Formula; Space group; System; Theory; Remark; Work function [eV]
ScAuIn (11-20) surface; P-6m2; t_film = 9.3 Å; r²SCAN+SOC; -; 4.4
Pd2NiF8 (100) surface; C2/m; t_film = 4.5 Å; SOGGA; "not the ground state; doubtful: the result may owe much to the strain of another method's geometry"; 7.1
TaIrSi (110) surface; Pnma; t_film = 6.5 Å; DFT (r2SCAN); -; 4.5
Hf2AlB6; -; (10-10) film, ~9 Å slab cut parallel to {11-20} of the hexagonal parent structure, with Nb occupying the outermost Hf sites; HSEsol+SOC; doubtful; 4.9
AuIn8Bi2; -; (100) film, ~8 Å thick, indexed on the ordered crystal's axes; DFT-LDA; -; 4.0
NbF4; I4/mmm; sheet, 1 layer; optPBE-vdW; -; 5.5
LaPdHg; P-62m; (10-10) surface, 6.7 Å film; hybrid DFT (HSE06); -; 3.0
TaRuCoZn (110) surface; F-43m; t_film = 4.2 Å; hybrid DFT (HSE06); -; 4.6
HfPdCuGa (110) surface; F-43m; t_film = 8.8 Å; hybrid DFT (HSE06); -; 4.2
Au2Al; -; (001) film, t ≈ 11 Å, outermost Au atoms replaced with Zn; optPBE-vdW; -; 4.4
HfTaSi; -; (100) film, about 11 Å thick, orientation given in the ordered crystal's axes, with niobium in place of the outermost tantalum; DFT (r2SCAN); -; 4.1
CoCu3; C2/m; (010) surface, 6.1 Å film; DFT (PBEsol); -; 4.6